{"compound": "orthorhombic Si2(CN2)N2", "space_group": "Aea2", "system": "Cu_i defect", "method": "HSE", "remark": "further charges may be stable", "double donor level (+1/+2) above Ev [eV]": 0.34, "double donor level (+1/+2) below Ec [eV]": 5.45, "transition level (-1/+1) above Ev [eV]": 3.84, "transition level (-1/+1) below Ec [eV]": 1.95, "transition level (-3/-1) above Ev [eV]": 5.10, "transition level (-3/-1) below Ec [eV]": 0.69}
{"compound": "monoclinic ZrO2", "space_group": "P21/c", "system": "La_Zr-Ge_Zr associate", "method": "PBE0", "remark": "the host may rearrange around Ge_Zr–La_Zr(+1)", "double donor level (+1/+2) above Ev [eV]": 0.65, "donor level (0/+1) above Ev [eV]": 0.68}
{"compound": "triclinic Cu2ZnSnSeS3", "space_group": "P1", "system": "V_Cu defect, position 1a, x/a = 0.21, y/b = 0.74, z/c = 0.47", "method": "r2SCAN with HSE06 band edges", "acceptor level (-1/0) above Ev [eV]": 0.06, "acceptor level (-1/0) below Ec [eV]": 1.10}
{"compound": "monoclinic SrZn2(AsO4)2", "space_group": "P21/c", "system": "Li_Sr defect", "method": "r2SCAN with HSE06 band edges", "acceptor level (-1/0) above Ev [eV]": 1.55, "acceptor level (-1/0) below Ec [eV]": 3.52}
{"compound": "4H-SiC", "system": "Sc_Si-P_C associate", "method": "HSE", "donor level (0/+1) above Ev [eV]": 0.30, "donor level (0/+1) below Ec [eV]": 2.84}
{"compound": "rhombohedral Zn5Se4S", "space_group": "R3m", "system": "vanadium at the Zn position, position 3a, x/a = 0, y/b = 0, z/c = 0.2", "method": "r2SCAN with HSE06 band edges", "donor level (0/+1) above Ev [eV]": 1.45, "donor level (0/+1) below Ec [eV]": 1.00}
{"compound": "monoclinic Mg2TaN3", "space_group": "C2/m", "system": "Ta_i defect", "method": "HSE", "remark": "further charges may be stable", "transition level (+4/+5) above Ev [eV]": 2.08, "transition level (+4/+5) below Ec [eV]": 0.06, "transition level (+3/+4) above Ev [eV]": 2.10, "transition level (+3/+4) below Ec [eV]": 0.04, "triple donor level (+2/+3) above Ev [eV]": 2.11, "triple donor level (+2/+3) below Ec [eV]": 0.02}
{"compound": "monoclinic Cu2Al2Se3S", "space_group": "C2", "system": "N_Se defect, 4c position, (x, y, z) = (0.25, 0.73, 0.75)", "method": "HSE", "remark": "further charges may be stable", "acceptor level (-1/0) above Ev [eV]": 0.31, "acceptor level (-1/0) below Ec [eV]": 2.16}
{"compound": "monoclinic CuAlTeSe", "space_group": "Cc", "system": "Si_Al defect", "method": "r2SCAN with HSE06 band edges", "donor level (0/+1) above Ev [eV]": 1.43, "donor level (0/+1) below Ec [eV]": 0.73, "acceptor level (-1/0) above Ev [eV]": 1.47, "acceptor level (-1/0) below Ec [eV]": 0.69}
{"compound": "orthorhombic BiScO4", "space_group": "Cmmm", "system": "V_Sc defect", "method": "HSE", "transition level (+1/+3) above Ev [eV]": 0.88, "transition level (+1/+3) below Ec [eV]": 0.87, "transition level (-3/-1) above Ev [eV]": 1.56, "transition level (-3/-1) below Ec [eV]": 0.19}
{"compound": "calcium ferrite-type MgAl2O4", "system": "O_i defect", "method": "r2SCAN with HSE06 band edges", "remark": "further charges may be stable", "double donor level (+1/+2) above Ev [eV]": 0.25, "double donor level (+1/+2) below Ec [eV]": 6.89, "donor level (0/+1) above Ev [eV]": 0.46, "donor level (0/+1) below Ec [eV]": 6.68, "transition level (-2/0) above Ev [eV]": 4.12, "transition level (-2/0) below Ec [eV]": 3.01}
{"compound": "C-type Y2O3", "system": "V_Y-V_O associate", "method": "r²SCAN", "remark": "the host may rearrange around v_O–v_Y(+3); the host may rearrange around v_O–v_Y(+2)", "triple donor level (+2/+3) above Ev [eV]": -0.19}
{"compound": "trigonal Nb3SBr7", "space_group": "P3m1", "system": "Te_Br defect, 3d site at (0.83, 0.17, 0.73)", "method": "r2SCAN+rVV10 with HSE06 band edges", "donor level (0/+1) above Ev [eV]": 0.15, "donor level (0/+1) below Ec [eV]": 1.45, "acceptor level (-1/0) above Ev [eV]": 1.00, "acceptor level (-1/0) below Ec [eV]": 0.60}
{"compound": "alpha-Al2O3", "space_group": "R-3c", "system": "interstitial Cu", "method": "HSE", "triple donor level (+2/+3) above Ev [eV]": 0.78, "triple donor level (+2/+3) below Ec [eV]": 7.33, "double donor level (+1/+2) above Ev [eV]": 2.78, "double donor level (+1/+2) below Ec [eV]": 5.33}
{"compound": "fergusonite YNbO4", "space_group": "C2/c", "system": "O vacancy, site 8f at 0.25 0.47 0.2", "method": "r2SCAN with HSE06 band edges", "double donor level (+1/+2) above Ev [eV]": 3.28, "double donor level (+1/+2) below Ec [eV]": 1.96, "donor level (0/+1) above Ev [eV]": 3.85, "donor level (0/+1) below Ec [eV]": 1.39, "acceptor level (-1/0) above Ev [eV]": 4.66, "acceptor level (-1/0) below Ec [eV]": 0.58}
{"compound": "Mg2Zn3SeS4", "space_group": "I-4m2", "system": "interstitial H", "method": "r2SCAN with HSE06 band edges", "transition level (-1/+1) above Ev [eV]": 2.10, "transition level (-1/+1) below Ec [eV]": 1.43}